InGa7As8 in F-43m, As on In's site by DD-RSH-CAM (remark: further charges may be stable) → (+2/+1) charge transition level above the VBM 0.62 eV, (+2/+1) charge transition level below the CBM 0.58 eV